Calculated properties

Compound & Case & Functional & Workfunction [eV] \\
\hline
NiSb$_2$ & (100)-oriented film, ~10 Å thick & GGA-PBE & 4.4 \\